Computed values

Compound, Space group, System, Functional, Remark, Result
hexagonal LuAu2, P6/mmm, "+3.6% uniaxial strain along [0001], other dimensions held", vdW-DF-cx, without LO-TO splitting, highest-frequency Γ mode without LO–TO splitting 162 cm^-1
zinc-blende FeN, F-43m, -, r²SCAN, -, calculated E_g 0.00 eV
tetragonal Ti2Co8Zn3InGa2, I4/mmm, on the lattice of Ti2Rh8Zn3InGa2, LDA, -, DOS near E_F (about ±0.4 eV) 0.778 states/eV per atom
Ni3Te4, C2/m, -, LDA, -, formation enthalpy -0.11 eV atom⁻¹